DFT results

LDA+U predicts that cubic titanium(IV) sulfide (space group Fd3̄m) (+2% biaxial strain in the (110) plane) has a strain energy per atom of 5.085 meV atom⁻¹ and an average in-plane normal stress (+ tensile, − compressive) of 2.200 GPa.
DFT (r2SCAN) gives In3Al2N2P3 (space group R3m) (-2% biaxial strain in the (0001) plane) a strain energy per atom of 10.15 meV atom⁻¹ and an average in-plane normal stress (+ tensile, − compressive) of -4.224 GPa.